Simulation summary

compound & symmetry & system & method & remark & result \\
\hline
TaNbW2 & P4/mmm & (110) surface, 9.1 Å film & HSE06 & doubtful: it includes the strain energy of another functional's geometry & surface energy 3.10 J/m2 \\
Cs$_2$TeI$_4$(101) surface & I4/mmm & d$_{slab}$ = 19.3 Å & HSE06 & - & ionization potential 5.50 eV \\
silver aluminium diselenide(10-10) surface & R-3m & d$_{slab}$ = 6.4 Å & HSE12 & - & electron affinity 4.37 eV \\
Cs2H2SSe & P-1 & - & MS-B86bl & - & formation energy -0.77 eV/atom \\
ordered LaNiGe$_{0.5}$Si$_{0.5}$ & P-6m2 & - & PBEsol & - & density of states within about 0.4 eV of the Fermi level 0.917 states/eV per atom \\
α-Cr$_2$Ti & - & $\mathrm{Cu_{Ti}}$, 1 out of 8 & PBEsol & - & density of states within about 0.4 eV of the Fermi level 0.892 states/eV per atom \\
TaW2Mo & Imm2 & (010) surface, 9.0 Å film & r2SCAN+SOC & doubtful & density of states within about 0.2 eV of the Fermi level 0.595 states/eV per atom \\
AlRu$_4$Nb$_2$Ti & R-3m & $\mathrm{C_{i}}$ (q = 0), 32-atom host supercell & r2SCAN+SOC & - & density of states within about 0.4 eV of the Fermi level 0.357 states/eV per atom \\
ordered Cd$_{0.2}$Hg$_{0.8}$S$_{0.4}$Se$_{0.6}$ & Imm2 & - & HSE06 & - & calculated band gap 0.31 eV \\
Ti4C2PSe & P-6m2 & B substituting for C, 1 in 8 & HSE06 & - & density of states within about 0.4 eV of the Fermi level 0.335 states/eV per atom \\
TiZr$_2$Se$_6$ & P-31m & sheet, 1-layer-thick film & r2SCAN & - & ionization potential 5.73 eV \\
NbV$_2$TiO$_8$ & Pm & - & HSE06 & - & largest spin moment on one atom 1.260 μB \\
Ag2Cu3NiSn2 & Pm & neutral Ag-on-Cu antisite (site 3 of 3), 32-atom cell, from the pure elements & SOGGA & doubtful: it includes the strain energy of another functional's geometry & formation energy -0.10 eV \\
Ta3Mo3CN3 & P4mm & W substituting for Mo (next to 2 N), 1 in 12 & r2SCAN & - & density of states within about 0.4 eV of the Fermi level 0.379 states/eV per atom \\
Al$_3$ZnCo$_2$(110) surface & P4/mmm & d$_{slab}$ = 4.0 Å & r2SCAN+rVV10 & - & magnetic moment 0.40 μB/atom \\
Bi$_3$Hf$_2$Cu & P-4m2 & $\mathrm{Pd_{Cu}}$, 1 out of 4 & vdW-DF & - & density of states within about 0.4 eV of the Fermi level 0.560 states/eV per atom \\